Calculated properties

Q: What does r2SCAN+U give for monoclinic Mn(SO₄)F (C2/c)?
A: The magnetic moment is 0.00 μB/atom.

Task: estimate the DFT (r2SCAN) result for monoclinic yttrium platinum oxide (Y₂PtO₅) (C2/m).
Answer: magnetic moment 0.00 μB/atom

Task: estimate the DFT (r2SCAN) result for monoclinic K₂CuMn₂HS₄ (C2/m).
Answer: magnetic moment 0.00 μB/atom

Task: estimate the DFT (r2SCAN) result for Be4AlO4N (P1).
Answer: magnetic moment 0.00 μB/atom

Q: What does r2SCAN+U give for Zn3Mn5O8 (P63mc)?
A: The magnetic moment is 0.00 μB/atom.

Q: What does DFT (r2SCAN) give for rhombohedral NaBrF₂ (R3̄m)?
A: The magnetic moment is 0.00 μB/atom.

Q: What does r2SCAN+U give for CoSc2ZrO6 (P1) (remark: the magnetic order is undecided)?
A: The magnetic moment is 0.15 μB/atom.

Q: What does r2SCAN+rVV10 give for tetragonal manganese vanadium sulfide (Mn₂VS₄) (P4₁22) (remark: the magnetic order is undecided)?
A: The magnetic moment is 0.86 μB/atom.

Task: estimate the DFT (r2SCAN) result for rhombohedral MgGa₂GeN₄ (R3m).
Answer: magnetic moment 0.00 μB/atom

Task: estimate the DFT (r2SCAN) result for monoclinic LiSbSe₂ (Cm).
Answer: magnetic moment 0.00 μB/atom

Task: estimate the DFT (r2SCAN) result for orthorhombic tungsten iron boride (WFeB) (Pnma).
Answer: magnetic moment 0.00 μB/atom

Q: What does DFT (r2SCAN) give for GaRhF6 (P-31m)?
A: The magnetic moment is 0.00 μB/atom.